First-principles data

Formula & Space group & Case & Theory & V/N [A^3/atom] \\
\hline
ScYAlN3 & P3m1 & - & LDA & 11.0 \\
cubic Li4 Nb3 Ti1 & Im-3m & -2% biaxial strain in the (111) plane & LDA & 14.0 \\